Compound; Symmetry; System; Method; Remark; Kink energy [meV]; Average distance between independent, thermally generated kinks as estimated at 25 °C [nm]; Average distance between independent, thermally generated kinks as estimated at 200 °C [nm]; Average distance between independent, thermally generated kinks as estimated at 400 °C [nm]
Pt; No. 225; kink on the close-packed B-type step (triangular microfacet) on the (111) surface, modeled as a stepped and kinked (13 15 7) surface, not reconstructed, inter-kink distance = 9.7 Å, terrace width = 8.0 Å; RPBE on rescaled PBEsol geometries; "the same calculation in r2SCAN+rVV10 missed its lab check; not converged with the slab's thickness or the k-mesh"; 257; 3100; 76; 12